First-principles data

According to r2SCAN-L, the tin antimonide SnSb₃ (R3̄m) (remark: doubtful: it includes the strain energy of another functional's geometry) has a ΔEf of 0.00 eV per atom.